DFT results

LDA predicts that Sb4Se2S3 (space group C2/c) has a ΔH_f of -0.14 eV per atom.
LDA gives Cd3ZnS3Te (space group P3m1) (remark: doubtful: it includes the strain energy of another functional's geometry) a ΔH_f of -0.56 eV per atom.
r2SCAN predicts that Mg7Tl (space group P-6m2) has a ΔH_f of -0.01 eV per atom.
r2SCAN+SOC gives Ti2PtAl3 (space group R-3m) a ΔH_f of -0.73 eV per atom.